Simulation summary

## InGaAl2N4(100) (space group I-4), 4.5 Å thick
DFT-r2SCAN results
ionization energy: 4.6 eV

## hcp ruthenium metal (space group P6_3/mmc)
DFT-PBE results
lattice constant a: 2.719 Å
lattice parameter c: 4.295 Å
measured: a = 2.704, c = 4.279 Å (293 K, graphical extrapolation from 303 K, X-ray diffraction)

## WMo (space group Pmmm), (001) surface, 4.4 Å film
PW91 results
average DOS within approximately ±0.2 eV of the Fermi level: 1.005 states/eV per atom

## ordered WS1.5Se0.5 (space group P-6m2), neutral V_W (site 3 of 3), 36-site supercell, all Δμ = 0 relative to the elemental phases
MACE-MPA-0+D3(BJ) (machine-learned potential) results
defect formation energy: 4.3 eV